formula	system	functional	remark	result
β-Si3N4(0001) with 6.0 NH2 and 6.0 NH per nm²	etch step (*N)Si(OH)3 + HCOOH(g) → *NH + Si(OCHO)(OH)3(g) (HCOOH breaking the last Si-N back bond; once the site has reacted with 2 H2O), 1.50 nm² cell	HSE06-D3(BJ)//r2SCAN+rVV10	not checked against measurements	E_ads before reaction (negative = bound) -0.89 eV; reaction energy from the separated reactants to the separated products 0.12 eV; energy of the adsorbed product state with respect to the separated reactants -1.14 eV; desorption energy (E_des) of the gas-phase product 1.26 eV
SiO2(101) surface (α-cristobalite) bearing 4.9 OH/nm² as single silanols	reaction O-H* + Mo(NtBu)2(NMe2)2 → O-Mo(NtBu)(NHtBu)(NMe2)2* (addition across a double bond), in-plane supercell area 1.63 nm²	ωB97M-V//r2SCAN+rVV10	not checked against measurements	E_ads before reaction (negative = bound) -1.15 eV; reaction energy with the separated reactants as the zero of energy, to the product -1.27 eV; reaction energy at the most stable site found, from separated reactants to product -1.53 eV
Si(111) with one H bonded to every outermost Si atom	etch step (*Si)SiF3 + H2O(g) → *SiH + SiF3(OH)(g) (H2O breaking the last Si-Si back bond), 1.15 nm² slab cell	r2SCAN+rVV10	not checked against measurements	E_ads before reaction (negative = bound) -0.21 eV; reaction energy from the separated reactants to the separated products -0.90 eV; energy of the adsorbed product state with respect to the separated reactants -1.11 eV; desorption energy (E_des) of the gas-phase product 0.21 eV
Cl-terminated Si(001)-(2×1)	reaction H2(g) + Cl* → H* + HCl(g) (exchange with a surface group; the two bonds swap partners) at a surface Ge atom next to Ge, in-plane supercell area 2.36 nm²	RPBE//r2SCAN+rVV10	not checked against measurements	E_ads before reaction (negative = bound) 0.01 eV; reaction energy from separated reactants to separated products 0.29 eV; pre-desorption reaction energy, from separated reactants to adsorbed products 0.31 eV; E_des of the gaseous product -0.01 eV
hydroxylated (-111) surface of monoclinic HfO2, bearing 2.3 terminal and 2.3 bridging OH groups per square nanometre	reaction O-H* + Si(nPr)Cl3 → O-Si(nPr)Cl2* + HCl (first ligand exchange), in-plane supercell area 1.31 nm²	ωB97M-V//r2SCAN+rVV10	not checked against measurements; that state lies past the path's highest saddle	E_ads before reaction (negative = bound) -1.51 eV
hydroxylated α-Al2O3(0001), with 15.3 bridging OH per nm²	reaction O-AlMe2* + H2O → O-AlMe(OH)* + CH4 (co-reactant's ligand exchange; following O-H* + AlMe3 → O-AlMe2* + CH4; the grafted Al is bonded to one O and one OH of the surface), 1.37 nm² cell	ωB97M-V//r2SCAN+rVV10	not checked against measurements	E_ads before reaction (negative = bound) -0.65 eV; reaction energy from separated reactants to separated products -1.59 eV; reaction energy ΔE, separated reactants → separated products, at the most favorable site found -1.79 eV; pre-desorption reaction energy, from separated reactants to adsorbed products -1.75 eV; E_des of the gaseous product 0.16 eV
H-terminated GaN(0001) apart from the reaction site	reaction H2(g) + Cl* → H* + HCl(g) (exchange with a surface group; the molecule's H atom bonds to the surface group's Cl atom, and the rest of the molecule stays on the surface) at a surface Ga atom, θ_H = 0.75 ML, neighbouring Ga site occupied by H, cell area 1.05 nm²	ωB97M-V//r2SCAN+rVV10	not checked against measurements	E_ads before reaction (negative = bound) -0.31 eV; reaction energy from separated reactants to separated products 1.14 eV